Computed values

## AlCl₃ in No. 12, -0.75% biaxial strain in the (001) plane
PBE+D3(BJ) results
frequency of the lowest Γ-point optical mode (negative values denote imaginary frequencies): 115.0 cm-1
average high-frequency dielectric constant: 3.124
static refractive index n(0) averaged over directions: 1.767
measured: unstrained AlCl3 (C2/m): refractive index = 1.56 (at 589 nm)